chalcopyrite ZnSnAs2 in I-42d / PET-MAD-S 1.6 (machine-learned potential) / elastic stiffness constant C44 43.74 GPa / Poisson's ratio from the Hill-averaged bulk and shear moduli 0.261 / v_L (polycrystal) 4.298 km/s / shear sound speed (polycrystalline) 2.443 km/s / elastic Debye temperature θ_D 275.4 K [experimental value: transverse speed of sound 2.49 km/s, Debye temperature 270 K (from elastic constants)]